PET-OMat-S (machine-learned potential) run on Fe3Co3Mg2C2 (space group P4mm, tetragonal) finished: enthalpy of formation = -0.05 eV atom⁻¹